Simulation summary

crystal, functional, favoured charge state q for EF in the middle of the gap [e], most positive thermodynamically stable charge [e], smallest stable q (signed) [e]
substitutional Cu on the Se site in freestanding 2H-WSe2 monolayer, dielectric-dependent range-separated hybrid r2SCAN, 0.00, 1, -1